Task: estimate the RPBE result for F impurity at the Sigma 3 (111) symmetric tilt boundary about [1-10] in bcc W (one segregated atom for every 0.70 nm² of boundary) (remark: the same calculation in r2SCAN missed its lab check).
Answer: E_seg,min (from a bulk W substitutional site, negative if bound) -2.60 eV